First-principles data

DFT (PBEsol) run on Ta3NbW2Ru2 intermetallic in Pmm2, neutral tantalum vacancy (site 2 of 3), pure-element reservoirs, 32-atom supercell finished: ΔEf = 4.1 eV